mBJ gives AgIn2PSe2 [I-4m2] an average electron effective mass of 0.14 m_0.

GGA-PBEsol gives Ca3InAsO3 [P63/mmc] (remark: without LO-TO splitting) a highest-frequency Γ mode without LO–TO splitting of 777 cm^-1.

Experimentally, ZnP2 (α, P41212) has a Debye temperature of 465 K. SevenNet-0 (machine-learned potential) predicts that ZnP2 (zinc diphosphide) [Pna2_1] has a Debye temperature from elastic wave velocities of 247.0 K.

r2SCAN meta-GGA predicts that trirutile Bi2MgO6 (remark: without LO-TO splitting) has a highest-frequency Γ mode without LO–TO splitting of 675 cm^-1.

HSE06 hybrid DFT gives HgPd7 [Fm-3m] a lowest optical-branch frequency at the BZ center (negative for an imaginary mode) of 79.00 cm^-1.

optB88-vdW gives GaIn3Se3Te [Pm] a V/N of 28.2 Å³/atom.

r2SCAN meta-GGA gives Bi2LaY [R-3m] (ε_biax = +1% in the (10-10) plane) an electronic DOS in a window of about ±0.2 eV centered on the Fermi energy of 0.104 states/eV per atom, a strain-induced change in total energy of 1.983 meV atom⁻¹ and an average in-plane stress (tensile positive) of 0.925 GPa.

HSE06 hybrid DFT gives Cd3HgTe6Zn2 [P3m1] (pressurized to 0.5 GPa) a theoretical minimum direct band gap of 1.107 eV.